DFT results

Zn8S4Se3Te (P3m1) by r2SCAN meta-GGA -> computed largest Eg near the Fermi energy 0.747 eV, computed gap between the highest occupied and lowest unoccupied levels 0.747 eV
orthorhombic iron disilicide by r2SCAN0 -> computed largest Eg near the Fermi energy 2.572 eV, computed gap between the highest occupied and lowest unoccupied levels 2.572 eV; vs experimental value: band gap = 0.85 eV (orthorhombic β, 298 K, direct)
AgAlS2 (silver aluminum sulfide) (P3m1), Te dopant on a S site (4-fold site), 12.5% Te by DFT-LDA -> computed largest Eg near the Fermi energy 1.062 eV, computed gap between the highest occupied and lowest unoccupied levels 1.062 eV; vs experimental value: undoped AgAlS2 (chalcopyrite, I-42d): band gap = 3.13 eV
InGaZnO4 (IGZO) (R3m), Pt dopant on a Zn site, 1 in 4 by optB88-vdW (remark: doubtful) -> computed largest Eg near the Fermi energy 0.696 eV; vs experimental value: undoped InGaZnO4 (R-3m): band gap = 3.5 eV (single crystal)
Zr2TiGeO8 (Cmm2), neutral Ge-on-Zr antisite (site 1 of 2), 24-atom cell by DD-RSH-CAM -> computed largest Eg near the Fermi energy 4.838 eV, computed gap between the highest occupied and lowest unoccupied levels 4.838 eV
K2NaInBr4 (P2/m), Pb substituting for In, 1 in 4 by r2SCAN meta-GGA -> computed largest Eg near the Fermi energy 1.980 eV, computed gap between the highest occupied and lowest unoccupied levels 1.093 eV
InAl5PAs5 (P3m1), neutral In vacancy, 48-atom cell by HSE06 hybrid DFT (remark: doubtful: the moment doesn't fit the electron count, so bands are partly filled on this k-mesh) -> computed largest Eg near the Fermi energy 1.012 eV, computed gap between the highest occupied and lowest unoccupied levels 0.000 eV, net spin magnetisation per cell 1.5 μ_B, highest spin magnetic moment among all atomic sites 0.335 μ_B
CuIn2AsS2 (I-4m2) by PBEsol0 (remark: doubtful) -> computed largest Eg near the Fermi energy 1.282 eV, computed gap between the highest occupied and lowest unoccupied levels 1.282 eV
Ba2TiO4 (barium orthotitanate) (P21/c) by HSE06 hybrid DFT -> computed largest Eg near the Fermi energy 5.745 eV, computed gap between the highest occupied and lowest unoccupied levels 5.745 eV
zinc-blende GaP (F-43m), Pt substituting for Ga, 1 in 27 by HSE06 hybrid DFT (remark: doubtful: the k-mesh, or the interpolation on it, may be too coarse) -> computed largest Eg near the Fermi energy 0.811 eV, net spin magnetisation per cell 3 μ_B, highest spin magnetic moment among all atomic sites 0.810 μ_B; vs experimental value: undoped GaP (zincblende, F-43m): band gap = 2.25 eV (indirect)
In3Ga4P4As3 (R3m), neutral Ga vacancy (next to 4 As), 42-atom cell by DFT-LDA (remark: doubtful: the moment doesn't fit the electron count, so bands are partly filled on this k-mesh) -> computed largest Eg near the Fermi energy 0.222 eV, computed gap between the highest occupied and lowest unoccupied levels 0.000 eV
NiB2SiO6 (R-3) by GAM -> computed largest Eg near the Fermi energy 1.379 eV, computed gap between the highest occupied and lowest unoccupied levels 1.379 eV
SrPb2Ti3O9 (strontium lead titanium oxide) (Pm) by HSE06 hybrid DFT -> computed largest Eg near the Fermi energy 3.267 eV, computed gap between the highest occupied and lowest unoccupied levels 3.267 eV
chalcopyrite cadmium tin arsenide by HSE06 hybrid DFT -> computed largest Eg near the Fermi energy 0.208 eV, computed gap between the highest occupied and lowest unoccupied levels 0.208 eV; vs experimental value: band gap = 0.26 eV (chalcopyrite, 0 K)
RbGdTe4 (P4/nbm), Bi substituting for Te, 1 in 16 by HSE06 hybrid DFT -> computed largest Eg near the Fermi energy 0.217 eV, computed gap between the highest occupied and lowest unoccupied levels 0.000 eV
Mg2HgZn2Se5 (Cm) by HSE06 hybrid DFT -> computed largest Eg near the Fermi energy 1.494 eV, computed gap between the highest occupied and lowest unoccupied levels 1.494 eV